DFT results

a bilayer of α-In2Se3 (fourfold side up) on α-In2Se3 (fourfold side down) sliding from AbBcA BaCcB to AbBcA CbAaC stacking, at -2% biaxial strain, sites lettered from the bottom, anions in capitals by r2SCAN+rVV10 (remark: not checked against measurements) → magnitude of the electrostatic potential step across a lone α-In2Se3 layer on this lattice 1.393 V, monolayer C11^2D 85.7 N/m, monolayer C12^2D 37.2 N/m
polar dissociation of an isolated MnBr3 molecule to MnBr2⁺ and Br⁻ by electron impact by CCSD(T)//ωB97X-D3(BJ) (remark: not checked against measurements) → thermochemical threshold E_th(0 K) 8.13 eV
the reaction 1/2 [Al(N(CH3)2)3]2(g) + IrCp(CO)2(g) → IrAl(s) + CpH(g) + 3 CH3NCH2(g) + 2 CO(g) + H2(g) by ωB97M-V with measured sublimation enthalpies and rev-vdW-DF2's formation energy of the solid (remark: this method missed its lab check) → ΔH_rxn(298 K) 4.19 eV
perovskite SrTiO3:C (1 C_Ti per 8 f.u.), stress-free, space group P1, pseudocubic axes a ≤ b ≤ c by DFT (PBEsol) (remark: not checked against measurements) → a-axis length 3.899 Å, lattice parameter b 3.900 Å, c-axis lattice constant 3.911 Å, cell volume per formula unit 59.45 Å3, average bond angle at the anions bridging octahedra 167.1 degrees, largest cell-angle deviation Δθ_max from 90° 0.9 degrees
monoclinic hafnium dioxide, Ru interstitial, charge -1, spin 1/2, about C1 symmetry, nucleus: Hf with 7 O at 2.11 to 2.29 Å and 1 Ru at 2.72 Å, 2.72 Å from the atom with the most spin by r2SCAN on HSE06 geometries (remark: this charge is never the stable one) → spin density integrated over the atom's Voronoi cell -0.022 electrons
beta-trisilicon tetranitride, Pt interstitial, charge +1, spin 1/2, about Ci symmetry, nucleus: Pt with 6 N at 2.40 to 2.67 Å, part of the defect and with the most spin by HSE06 hybrid DFT → spin density integrated over the atom's Voronoi cell 0.704 electrons, s-orbital spin population in the atom's PAW sphere -0.007 electrons, local p-channel spin population (PAW-sphere projection) 0.001 electrons, atomic d spin population ρ_d (PAW sphere) 0.712 electrons
elementary step RuH2(ads) + H(ads) → RuH(ads) + H2(ads) on CsCl-type RuSi(110) with Ru/Si termination by harmonic transition-state theory on r2SCAN+rVV10//rev-vdW-DF2 (remark: the same calculation in rev-vdW-DF2 missed its lab check on barriers; the path may rise further; only an estimate, as no saddle converged) → log10 of the forward reaction rate per site in s⁻¹ at unit coverages and 200 °C 5.8, log10 of the forward reaction rate per site in s⁻¹ at unit coverages and 300 °C 7.0, log10 of the forward reaction rate per site in s⁻¹ at unit coverages and 400 °C 7.8, log10 of the reverse reaction rate per site in s⁻¹ at unit coverages and 300 °C 11.7
the aqueous equilibrium [Fe(NH3)3(H2O)3]²⁺ ⇌ [Fe(NH3)3(OH)(H2O)]⁺ + H2O + H⁺ by LC-ωPBE-D3(BJ)/SMD//B3LYP-D4 with no outer waters and a literature proton hydration energy (remark: the same calculation in ωB97M-V/SMD missed its lab check; the method's mean absolute error on like measurements is 4.1 log units) → dissociation constant (pKa, 25 °C) 10.0
gaseous SbO(OH)2, name: dihydroxooxoantimony by B2GP-PLYP-D3(BJ)//ωB97X-D3(BJ) (remark: not checked against measurements) → ionisation energy (vertical) 10.54 eV, adiabatic ionisation energy to the rearranged cation 9.25 eV, vertical EA 3.07 eV, adiabatic EA 3.47 eV, vertical detachment energy (VDE) of the anion 3.82 eV
α-quartz silicon dioxide, Au interstitial by HSE06 hybrid DFT (remark: a lower state may be missing; spin-orbit coupling matters here, and is left out; less sure for a partly filled d or f shell; the carriers may be the host's own; a charge may not be stable; the host's gap may be too narrow; this method missed its lab check) → (+/2+) defect level above the top of the valence band 0.73 eV, (+/2+) defect level below the bottom of the conduction band 7.09 eV
H3O⁺-mediated acid hydrolysis of Si(OH)F2-F at the silicon–fluorine bond in aqueous media, 3 further explicit waters, etchant at 1 mol/L, associative path by ωB97M-V/SMD//B3LYP-D4 (remark: this method missed its lab check; the change with temperature is unreliable; probably too high, as the hydronium must stay beside the bond) → Gibbs free energy barrier at 80 °C (largest rise from the reactants or any preceding minimum) 88.6 kJ/mol, lg(k/s⁻¹) per bond from Eyring theory at 80 °C and c(etchant) = 1 mol/L -0.2, Gibbs free energy barrier at 160 °C (largest rise from the reactants or any preceding minimum) 105.6 kJ/mol, lg(k/s⁻¹) per bond from Eyring theory at 160 °C and c(etchant) = 1 mol/L 0.2
O-vacancy defect near the interface of an amorphous SiO2 film on amorphous InGaZnO4 (model #2), 2.1 Å into the amorphous InGaZnO4 from interface 2, total charge +1, reaction: H in the O vacancy → the vacancy + H on a nearby anion by r2SCAN meta-GGA (remark: one path at one site in one model; an end point may not be fully relaxed; may include a change elsewhere in the stack; the end differs between HSE06 and r2SCAN; not checked against measurements) → energy of the transition state relative to the final state 0.63 eV
gamma-indium(II) selenide, C interstitial, in the growth that favours it most, with chemical potentials relative to the elements of 0 eV for C by r2SCAN+rVV10 with HSE06 band edges (remark: a lower state may be missing; not checked against measurements) → formation energy at the VBM for charge state +1 4.64 eV, formation energy at the VBM for charge state 0 4.72 eV, defect formation enthalpy with the Fermi energy at midgap 4.72 eV
elementary step CH3OH* + * → CH3* + OH* on Ru(10-15) by RPBE//rev-vdW-DF2 (remark: not checked against measurements) → energy of reaction with all species adsorbed separately -1.27 eV
otherwise clean Al0.5Ga0.5As(110) surface, reaction CH3* + H* → CH4(g) (recombinative desorption) at two bonded surface atoms (Ga-CH3 and As-H), 1.36 nm² cell by transition-state theory on ωB97M-V//r2SCAN+rVV10 (remark: r2SCAN+rVV10 missed its lab check on barriers; a higher saddle may lie on the way; one random arrangement of the alloy) → log10[k(400 °C)/s⁻¹] -0.3, log10[k(550 °C)/s⁻¹] 2.1, log10[k(700 °C)/s⁻¹] 3.8
otherwise H-terminated Si(001)-2×1, band of the symmetric Si-H stretch of SiH3 bonded to Ge (one mode per cell) at the reacting site after the step Si2H6(g) → SiH3* + SiH3* (at the two atoms of one dimer (bare Si and bare Ge)), 2.4 nm² cell by DFT (PBEsol) (remark: not checked against measurements; the product may have lower forms) → absolute IR intensity A per cell (E-field perpendicular to the surface) 17 km/mol
a-InGaZnO4 with a surface OH coverage of 6.9 per nm², reaction [C6H6N]* + Hf(NMe2)4 → NMe2* + [C6H6N]Hf(NMe2)3 (Hf(NMe2)4 = tetrakis(dimethylamido)hafnium) at a full inhibitor layer of aniline (bound by aniline + OH* → C6H6N* + H2O; 4.3 per nm²), less one molecule per cell,, 1.16 nm² cell, gas at 10 Pa by transition-state theory on rev-vdW-DF2//r2SCAN+rVV10 (remark: not checked against measurements; may be too low, as electrons probably enter the slab's coarsely sampled conduction band; one patch of a glass that a learned potential made; the slab has a lower form; with estimated vibrations) → base-10 logarithm of the unimolecular rate constant from the adsorbed state in s⁻¹ at 250 °C -16.7
gas-phase silylation TS for AlF3 + SiHCl3 → Al(SiCl3)F2 + HF, singlet path by ωB97X-D3(BJ) → interatomic distance R(Al-F) of the cleaving bond 1.92 Å, MBO(Al–F) for the breaking bond 0.49, interatomic distance R(H-Si) of the cleaving bond 2.13 Å, MBO(H–Si) for the breaking bond 0.26, bond-forming Al···Si distance 2.54 Å, Mayer bond order between the bond-forming Al and Si atoms 0.51
C1 Re2 [P63/mmc, #194] by r2SCAN meta-GGA (remark: not checked against measurements) → ρλ along the a axis at constant λ 16.1 ×10⁻¹⁶ Ω m², ρ₀λ product along c (constant mean free path approximation) 6.73 ×10⁻¹⁶ Ω m², (ρ₀λ)_avg, average over transport directions, constant mean free path 11.0 ×10⁻¹⁶ Ω m²
the reaction Mo(CH2CHCH2)Cp(CO)2* + H* → MoCp(CO)2* + CH3CHCH2* on Mo(111) by rev-vdW-DF2 (remark: this method puts whole depositions too far uphill) → energy of reaction with all species adsorbed separately -1.33 eV
anatase TiO2 with 1 Si for Ti in 8 formula units, (101) film at 0% biaxial strain, space group P-42m, the ideal anatase cell's axes by PBEsol on r2SCAN+rVV10 geometries (remark: not checked against measurements) → average Born effective charge of O along the a axis -3.04 e, mean Born effective charge Z*_bb of O -3.04 e, mean oxygen Born dynamical charge along c -2.71 e
hexagonal lanthanum(III) oxide, Mg interstitial by DD-RSH-CAM (remark: this charge state isn't settled) → nearest-neighbor Mg-O distance (charge state +2) 2.21 Å, nearest-neighbor Mg-O distance (charge state 0) 1.95 Å
organosilicate glass (SiCOH) with CH2 as a quarter of its bridges (modelled as Si32C16O48H32), reaction Si-O + H2 → Si-H + H-O of one molecule with one Si-O bond, at one 1.63 Å bond picked for a low transition state, with the attacked Si bonded to 3 O and 1 C, and the leaving O to 2 Si at an angle of 127° to the bond, at the transition state by r2SCAN+rVV10 (remark: the glass is a bond-switching model; the highest of 2 saddles) → Bader charge on the attacked Si atom 3.08 e, Bader charge q(O) of the leaving atom -1.55 e, Bader charge of the molecule's attacking hydrogen -0.62 e, transferred-H Bader charge 0.59 e
gallium dangling bond back-bonded to three nitrogen atoms near the interface of Si3N4 on polar GaN faces, 0.6 Å into the GaN from interface 1, the Ga face, (0001), of GaN against Si3N4, total charge 0, reaction: Ga-H + HF → Ga-F + H2 by HISS (remark: one path at one site in one model; the start is hardly a minimum; not checked against measurements) → E_a,fwd 0.03 eV, reaction energy -0.93 eV